First-principles data

compound & case & functional & remark & result \\
\hline
Si-O bond cleavage in SiF$_{3}$-OH by H$_{3}$PO$_{4}$ in aqueous solution & associative pathway, 3 additional explicit waters, etchant concentration 1 mol/L & PBE0-D3(BJ)/SMD//B3LYP-D4 & this method missed its lab check; no saddle was found, so a constrained structure stands in for it & free energy at 25 °C of the third activated complex (cleavage of the Si-O bond) with the separated reactants taken as zero 38.0 kJ/mol \\
Ta-N bond-breaking reaction in wet etching of an oxidized tantalum nitride surface (modeled as the cluster TaO(OH)$_{2}$-NHTaO(OH)$_{2}$) by aqueous H$_{3}$PO$_{4}$ & 3 added explicit waters, c(etchant) = 1 mol/L, via initial addition of the new group to the metal & LC-ωPBE-D3(BJ)/SMD//B3LYP-D4 & this method missed its lab check; no saddle was found, so a constrained structure stands in for it; includes the metal's uptake of water; the metal may hold too few waters; forms with a further bridge, which can be much lower, were left out & free energy at 25 °C of the third activated complex (cleavage of the Ta-N bond) with the separated reactants taken as zero -116.8 kJ/mol \\
cleavage of the In–O bond by the oxygen atom of NH$_{2}$OH in an In(OH)$_{2}$(H$_{2}$O)-OIn(OH)$_{2}$(H$_{2}$O) cluster representing In$_{2}$O$_{3}$ in water & 3 added explicit waters, c(etchant) = 1 mol/L, via initial addition of the new group to the metal & r²SCAN-D4/SMD//B3LYP-D4 & this method missed its lab check; in ωB97M-V/SMD it lies below a neighboring minimum, so is no barrier from that side; includes the metal's uptake of water; the metal may hold too few waters; forms with a further bridge, which can be much lower, were left out & free energy at 25 °C of the third activated complex (cleavage of the In-O bond) with the separated reactants taken as zero -44.0 kJ/mol \\
the aqueous cleavage of the Si-N bond of Si(NH2)3-NHSi(CH3)3 (a cluster model of SiCN) by water (helped by H3PO4) & 3 further explicit waters, etchant at 1 mol/L, associative path & PBE0-D3(BJ)/SMD//B3LYP-D4 & this method missed its lab check; no saddle was found, so a constrained structure stands in for it & free energy at 25 °C of the third activated complex (cleavage of the Si-N bond) with the separated reactants taken as zero -34.0 kJ/mol \\
aqueous Ga(OH)$_{2}$(H$_{2}$O)-PH$_{2}$ + H$_{3}$PO$_{4}$ reaction (Ga–P cleavage, GaP cluster model) & 6 added explicit waters, c(etchant) = 1 mol/L, via initial addition of the new group to the metal & ωB97M-V/C-PCM//B3LYP-D4 & this method missed its lab check; in ωB97M-V/SMD it lies below a neighboring minimum, so is no barrier from that side; includes the metal's uptake of water; the metal may hold too few waters & free energy at 25 °C of the third activated complex (cleavage of the Ga-P bond) with the separated reactants taken as zero -27.4 kJ/mol \\
reaction in which H$_{2}$SO$_{5}$ in water oxidizes the silicon–germanium bond of the SiGe model cluster SiH(GeH$_{3}$)(OH)-GeH$_{3}$ & stepwise oxidation by 1 molar preassociated etchant with 3 added explicit waters & ωB97M-V/SMD//B3LYP-D4 & this method missed its lab check; probably too high, as this functional overestimates saddles with a long O-O bond & Gibbs energy of the third transition state relative to the separated reactants (Si-O forms, Ge-O forms, Si-Ge breaks, O-O breaks and H transfer, 25 °C) 93.2 kJ/mol \\
the aqueous cleavage of the Zr-O bond of Zr(OH)2F-OZr(OH)3 (a cluster model of ZrO2) by H2O2 (keeping its O-O bond) & 3 further explicit waters, etchant at 1 mol/L, a path on which the metal first binds the new group & ωB97M-V/C-PCM//B3LYP-D4 & this method missed its lab check; in ωB97M-V/SMD it lies below a neighboring minimum, so is no barrier from that side; includes the metal's uptake of water; the metal may hold too few waters; forms with a further bridge, which can be much lower, were left out & free energy of the H-transfer transition state TS3 relative to the isolated reactants at 25 °C -142.7 kJ/mol \\
Si-O bond breaking by aqueous HF/HCl etchant in the Si(CH$_{3}$)$_{2}$(OH)-OSiH$_{3}$ cluster model of low-k carbon-doped oxide & associative reaction path, 1 M etchant as a preformed complex, 3 added explicit waters & ωB97M-V/SMD//B3LYP-D4 & this method missed its lab check; in ωB97M-V/SMD it lies below a neighboring minimum, so is no barrier from that side & free energy of the third transition state (Si-O bond breaking with hydrogen transfer) with respect to the isolated reactants at 25 °C 48.2 kJ/mol \\